DFT results

## NaScNb(PO₄)₃ in R3c, #161
DFT-r2SCAN results
ΔEf: -2.78 eV/atom